When BaSrRuPbO6 (I-4) is calculated with DFT (r2SCAN), the N(E) within ~0.2 eV of EF is 0.187 states/eV per atom, the spin polarisation near the Fermi level is 5.15 % and the max. atomic spin moment ms is 1.893 μ_B. When Hf2Ti3N5 (R-3m) (-1.5% uniaxial strain along [0001]) is calculated with DFT (PBEsol), the N(E) within ~0.2 eV of EF is 0.389 states/eV per atom. When Cu3CSe (Pmmm) is calculated with DFT (LDA), the N(E) within ~0.2 eV of EF is 0.653 states/eV per atom. We ran DFT (PBEsol) on CuGaS2 (P3m1) (-1% biaxial strain in the (0001) plane) and found that its N(E) within ~0.2 eV of EF is 0.110 states/eV per atom, its strain energy is 1.871 meV/atom and its half-trace of the in-plane stress tensor (compression negative) is -1.558 GPa. When Sc (R-3m) is calculated with DFT (PBEsol), the N(E) within ~0.2 eV of EF is 1.846 states/eV per atom and the Fermi-surface average of vF is 2.079 10⁵ m/s. We ran DFT (PBEsol) on tetragonal CrB and found that its N(E) within ~0.2 eV of EF is 0.519 states/eV per atom. When 1T-TaS2 (P-3m1) is calculated with DFT (PBEsol), the N(E) within ~0.2 eV of EF is 0.462 states/eV per atom and the Fermi-surface average of vF is 5.651 10⁵ m/s. When PtPdFe2 (Pmmm) is calculated with DFT (PBE), the N(E) within ~0.2 eV of EF is 0.678 states/eV per atom, the Fermi-surface average of vF is 4.264 10⁵ m/s, the spin polarisation near the Fermi level is -50.08 % and the max. atomic spin moment ms is 2.955 μ_B. We ran vdW-DF-cx on Sr2CoMoO6 (Fm-3m) (external pressure of 2 GPa) and found that its N(E) within ~0.2 eV of EF is 0.193 states/eV per atom, its spin polarisation near the Fermi level is 89.74 % and its max. atomic spin moment ms is 0.964 μ_B. We ran DFT (PBEsol) on hcp Al (+4.5% [1-100]/[11-20] shear strain) (remark: doubtful: the differences between the cells may be largely numerical noise or rounding) and found that its N(E) within ~0.2 eV of EF is 0.417 states/eV per atom and its Fermi-surface average of vF is 14.71 10⁵ m/s. When AlB2-type VB2 is calculated with DFT (PBEsol), the N(E) within ~0.2 eV of EF is 0.393 states/eV per atom, the Fermi-surface average of vF is 5.011 10⁵ m/s, the GH is 256.9 GPa, the polycrystalline Young's modulus (Hill) is 599.3 GPa, the C11 is 713.7 GPa and the C12 is 125.1 GPa. Experiment gives VB2 (P6/mmm) a Young's modulus of 510 GPa. We ran DFT (PBEsol) on SnSb2Se2Te2 (R-3m) and found that its N(E) within ~0.2 eV of EF is 0.222 states/eV per atom. When AlBNSb (P3m1) (external pressure of 5 GPa) is calculated with r2SCAN+D3(BJ), the N(E) within ~0.2 eV of EF is 0.073 states/eV per atom. When B2 CoAl (Pm-3m) (external pressure of 9 GPa) is calculated with DFT (PBEsol), the N(E) within ~0.2 eV of EF is 0.373 states/eV per atom and the Fermi-surface average of vF is 3.085 10⁵ m/s. We ran rev-vdW-DF2 on PbTiSe3 (R3m) and found that its N(E) within ~0.2 eV of EF is 0.418 states/eV per atom. We ran DFT (LDA) on VTiCN (P4/mmm) (+2% axial strain along [001] at fixed cross-section) and found that its N(E) within ~0.2 eV of EF is 0.530 states/eV per atom, its Fermi-surface average of vF is 4.928 10⁵ m/s and its σ (uniaxial, tension positive) is 13.08 GPa.